First-principles data

Re on the Hf site in m-hafnium dioxide (μ_tot(q = -1) = 2 μB, μ_tot(q = -2) = 3 μB) was studied in HISS (remark: a lower electronic state was found; one charge is never the lowest (negative U); the spin is unsure; such values missed their lab check), where its vertical photoionization energy (electron release from charge -2) equals 3.11 eV.